First-principles data

When a sheet of Pd2Pt2Te3SeS4 is calculated with RPBE (remark: doubtful: it includes the strain energy of another functional's geometry), the mixing energy relative to isostructural PdPtSe2S2 and PdPtTe2S2 sheets is -1.030 meV/atom.

We ran RPBE on a sheet of Pd2Pt2TeSe3S4 (remark: doubtful: it includes the strain energy of another functional's geometry) and found that its mixing energy relative to isostructural PdPtSe2S2 and PdPtTe2S2 sheets is -0.776 meV/atom.